Computed values

Compound & Symmetry & Case & Functional & Volume [Å³/atom] \\
\hline
Ba$_2$AuAg$_3$Ge$_4$ (barium gold silver germanide) & No. 115 & at 6 GPa & PET-OMat-S (machine-learned potential) & 21.8 \\